Crystal, Space group, Case, Functional, Remark, Result
tetragonal intermetallic Ti8Mo2NiPt, "I4/mmm, no. 139", +0.75% biaxial strain in the (100) plane, DFT-PBEsol, -, c 18.96 Å; mass per unit volume 7.462 g/cm³; average nearest-neighbor distance 2.658 Å; shortest Ti nearest-neighbour distance 2.654 Å; distance from Ti to its farthest first-shell neighbor 3.239 Å; strain perpendicular to the (100) plane -0.850 %
cubic intermetallic PdIn, "P2_13, no. 198", -, r²SCAN+SOC, -, V/N 17.9 Å³ per atom
Ba3Hf2PbO9, P-3m1, -, DFT (r2SCAN), doubtful, m_e* 0.65 m_0
cubic rubidium hexafluorogermanate, -, -, DFT-PBEsol, doubtful, directionally averaged hole effective mass (harmonic mean) 6.653 m_0